DFT results

At the PBEsol ΔSCF on r²SCAN+rVV10 geometries level, an N atom (in C6H19HfInN3O2; bonded to 2 C and Hf; one of 2 alike) of the adsorbed product of the step In-O-H* + Hf(NMe2)4 → In-O-Hf(NMe2)3* + HNMe2 (earlier: InMe3 binds at O-H and loses Me as CH4, then H2O replaces the grafted group's Me with OH, releasing CH4 (twice)) on (101) face of alpha-cristobalite SiO₂ carrying 4.9 hydroxyls per square nanometre as single silanols (adsorbate coverage of 0.61 per nm²) (remark: not checked against measurements; the product may have lower forms) shows a N 1s binding energy shift relative to N bonded to 2 C and one Hf in gas-phase TDMAH of 0.71 eV.